DFT results

YGe2TaO6 in Fm-3m by DFT-LDA -> enthalpy of formation -2.19 eV atom⁻¹